First-principles data

Formula; Space group; Theory; Result
CoCr2Ni; Pmmm; r²SCAN; "unscreened plasma energy of free electrons 3.78 eV; least unscreened plasma energy over polarisations 3.53 eV; lowest plasmon 11.53 eV; sunlight absorbed by an opaque piece 38 %; daylight through a 10 nm film 10 %; width of hyperbolic range 0.00 eV"
Al5Ni2Zr4; P2/m; r²SCAN; "unscreened plasma energy of free electrons 3.15 eV; least unscreened plasma energy over polarisations 2.46 eV; lowest plasmon 16.07 eV; sunlight absorbed by an opaque piece 42 %; daylight through a 10 nm film 20 %; width of hyperbolic range 0.00 eV"
Ag2Ge3Y2; Cmcm; r²SCAN; "unscreened plasma energy of free electrons 2.93 eV; least unscreened plasma energy over polarisations 1.93 eV; lowest plasmon 14.52 eV; sunlight absorbed by an opaque piece 48 %; daylight through a 10 nm film 22 %; width of hyperbolic range 0.00 eV"
In2RuZr6; P-62m; r²SCAN; "unscreened plasma energy of free electrons 3.22 eV; least unscreened plasma energy over polarisations 2.12 eV; lowest plasmon 15.27 eV; sunlight absorbed by an opaque piece 44 %; daylight through a 10 nm film 25 %; width of hyperbolic range 0.00 eV"
BaCaPt2Sn4; Amm2; r²SCAN; "unscreened plasma energy of free electrons 4.24 eV; least unscreened plasma energy over polarisations 3.83 eV; lowest plasmon 12.37 eV; sunlight absorbed by an opaque piece 47 %; daylight through a 10 nm film 30 %; width of hyperbolic range 0.00 eV"
Zr4PN2S; P-6m2; r²SCAN; "unscreened plasma energy of free electrons 4.44 eV; least unscreened plasma energy over polarisations 3.33 eV; lowest plasmon 20.09 eV; plasmonic quality −ε1/ε2 at 633 nm 0.12; sunlight absorbed by an opaque piece 43 %; daylight through a 10 nm film 26 %"
Au5Cu2Sr4; P2/m; r²SCAN; "unscreened plasma energy of free electrons 3.72 eV; least unscreened plasma energy over polarisations 3.30 eV; lowest plasmon 7.96 eV; plasmonic quality −ε1/ε2 at 633 nm 0.35; sunlight absorbed by an opaque piece 43 %; daylight through a 10 nm film 39 %"
Au2RbTl2; C2/m; r²SCAN; "unscreened plasma energy of free electrons 3.79 eV; least unscreened plasma energy over polarisations 2.90 eV; lowest plasmon 6.76 eV; plasmonic quality −ε1/ε2 at 633 nm 0.29; sunlight absorbed by an opaque piece 45 %; daylight through a 10 nm film 36 %"
AuCu3Y4; Pmm2; r²SCAN; "unscreened plasma energy of free electrons 3.52 eV; least unscreened plasma energy over polarisations 2.88 eV; lowest plasmon 12.33 eV; plasmonic quality −ε1/ε2 at 633 nm 0.82; sunlight absorbed by an opaque piece 38 %; daylight through a 10 nm film 41 %"
WMoSi4; P4/mmm; r²SCAN; "unscreened plasma energy of free electrons 2.49 eV; least unscreened plasma energy over polarisations 2.34 eV; sunlight absorbed by an opaque piece 56 %; daylight through a 10 nm film 26 %; width of hyperbolic range 0.00 eV; mean interband ε2 from 800 to 2500 nm 3.4"
Al7Cu4Y3; C2/m; r²SCAN; "unscreened plasma energy of free electrons 3.51 eV; least unscreened plasma energy over polarisations 3.17 eV; lowest plasmon 14.60 eV; plasmonic quality −ε1/ε2 at 633 nm 0.24; sunlight absorbed by an opaque piece 40 %; daylight through a 10 nm film 26 %"
Ca2Pt2Sr; Cmc21; r²SCAN; "unscreened plasma energy of free electrons 1.55 eV; least unscreened plasma energy over polarisations 1.45 eV; lowest plasmon 10.07 eV; plasmonic quality −ε1/ε2 at 633 nm 0.15; sunlight absorbed by an opaque piece 50 %; daylight through a 10 nm film 44 %"